Calculations on ScBS3 (R-3c, no. 167) with PBE yield a Debye temperature (elastic) of 439.5 K.